First-principles data

We ran PET-MAD-S 1.6 (machine-learned potential) on the (110) surface of FrK2As (Fm-3m) (11.7 Å film) and found that its γ_surf is 0.14 J/m².
We ran PBEsol on a KSnH(0 1 0) slab (P2_1/m, no. 11) (11.4 Å thick layer) and found that its γ_surf is 0.45 J/m².